Task: estimate the vdW-DF3-opt2 result for hcp Co (space group P63/mmc).
Answer: B0 232 GPa
Measurements on it find a bulk modulus of 186 GPa (298 K).

Task: estimate the rVV10 result for F3MgNa (space group Pnma).
Answer: B0 74 GPa
In the lab, it shows a bulk modulus of 75.7 GPa (orthorhombic perovskite, single crystal, 298 K, adiabatic).